[r2SCAN+rVV10] CuMn4SbTe3 (Cm): heat of formation = -0.31 eV per atom
[DFT-HSE06] BaBiMgOsO6 (R3): heat of formation = -1.83 eV per atom
[DFT-r2SCAN] WMo2N6 (P-62m): heat of formation = -0.39 eV per atom
[r2SCAN+rVV10] monoclinic Ag5S3 (P21): heat of formation = -0.08 eV per atom